Relaxed structures from a DFT study of the etch step (*C)3Si• + ClF3(g) → (*C)3SiF + ClF2(g) (the dangling bond taking F from ClF3) on 4H-SiC(0001), with one H on each top Si atom

They can include metastable forms, forms that only their symmetry keeps from distorting, and reference structures, such as a clean host or a free molecule. Many lattices were held, and may come from another functional. Learned potentials proposed many of the starting structures, and made any amorphous part.

A slab (48 C, 1 Cl, 3 F, 23 H and 48 Si atoms, net moment 1 μB), relaxed in r2SCAN+rVV10 with the first 36 atoms held:
123
Lattice="10.6518 0 0 -5.3259 9.2248 0 0 0 27.5" pbc="T T F"
H 0 0 6
H 5.326 0 6
H 2.663 1.537 6
H 7.989 1.537 6
H 0 3.075 6
H 5.326 3.075 6
H -2.663 4.612 6
H 2.663 4.612 6
H 0 6.15 6
H 5.326 6.15 6
H -2.663 7.687 6
H 2.663 7.687 6
C 0 0 7.098
C 5.326 0 7.098
C 2.663 1.537 7.098
C 7.989 1.537 7.098
C 0 3.075 7.098
C 5.326 3.075 7.098
C -2.663 4.612 7.098
C 2.663 4.612 7.098
C 0 6.15 7.098
C 5.326 6.15 7.098
C -2.663 7.687 7.098
C 2.663 7.687 7.098
Si 3.551 0 7.729
Si 8.877 0 7.729
Si 0.888 1.537 7.729
Si 6.214 1.537 7.729
Si -1.775 3.075 7.729
Si 3.551 3.075 7.729
Si 0.888 4.612 7.729
Si 6.213 4.612 7.729
Si -1.775 6.15 7.729
Si 3.551 6.15 7.729
Si -4.438 7.687 7.729
Si 0.888 7.687 7.729
C 3.548 0 9.613
C 8.875 0 9.613
C 0.886 1.537 9.613
C 6.211 1.537 9.613
C 3.548 3.075 9.613
C 8.875 3.075 9.613
C 0.886 4.612 9.613
C 6.211 4.612 9.613
C -1.777 6.15 9.613
C 3.548 6.15 9.613
C 0.886 7.687 9.613
C 6.212 7.687 9.613
Si 5.323 0 10.246
Si 10.649 0 10.246
Si 2.66 1.538 10.246
Si 7.986 1.537 10.245
Si -0.002 3.075 10.245
Si 5.323 3.075 10.246
Si 2.66 4.612 10.246
Si 7.986 4.612 10.245
Si -0.002 6.15 10.246
Si 5.323 6.15 10.245
Si -2.666 7.688 10.246
Si 2.66 7.687 10.246
C 10.65 -0.001 12.124
C 2.661 1.537 12.125
C 7.987 1.536 12.124
C -0.001 3.075 12.124
C 5.324 3.074 12.124
C 2.662 4.612 12.124
C 7.987 4.612 12.125
C -0.001 6.149 12.125
C 5.324 6.15 12.124
C -2.665 7.687 12.124
C 2.661 7.686 12.124
C -0.002 9.223 12.124
Si 1.773 0 12.765
Si 4.436 1.536 12.765
Si 9.762 1.537 12.764
Si 1.773 3.074 12.765
Si 7.097 3.072 12.762
Si -0.888 4.612 12.763
Si 4.435 4.612 12.765
Si 1.773 6.149 12.765
Si 7.097 6.152 12.761
Si -0.89 7.687 12.766
Si 4.435 7.687 12.764
Si 1.772 9.223 12.764
C 9.764 1.536 14.648
C 4.436 4.612 14.65
C 7.1 6.147 14.65
C 1.773 9.223 14.648
C 4.437 1.537 14.651
C 1.773 3.074 14.651
C 7.101 3.076 14.652
C -0.893 4.611 14.653
C 1.772 6.148 14.651
C -0.889 7.687 14.652
C 4.437 7.686 14.651
C -3.552 9.223 14.651
Si 7.986 4.612 15.229
Si 5.326 0 15.281
Si 2.663 1.537 15.276
Si 7.99 1.533 15.275
Si -0.001 3.071 15.282
Si 5.322 3.074 15.283
Si 2.661 4.611 15.276
Si 5.322 6.147 15.277
Si -0.001 6.15 15.28
Si -2.662 7.687 15.278
Si 2.661 7.686 15.274
Si 5.325 9.224 15.275
H 5.327 0.001 16.767
H 10.649 0 16.763
H 2.662 1.536 16.763
H 7.994 1.515 16.758
H 0 3.069 16.768
H 5.314 3.073 16.766
H 2.662 4.612 16.764
F 7.978 4.623 16.83
H 0.006 6.15 16.766
H 5.319 6.152 16.763
H -2.667 7.69 16.764
H 2.661 7.687 16.762
F 6.318 1.954 18.915
Cl 7.885 2.712 19.236
F -1.234 3.562 19.271
